First-principles data

Tl2Ni2US4 (C2/m) | r2SCAN | magnetization M: 0.00 μB/atom
Y3Co intermetallic (C2/m) | r2SCAN | magnetization M: 0.14 μB/atom
ytterbium manganese oxide (YbMnO4) (I4_1/amd) | r²SCAN+U | magnetization M: 0.17 μB/atom
FePdAu intermetallic (Cmcm) | r2SCAN | magnetization M: 1.16 μB/atom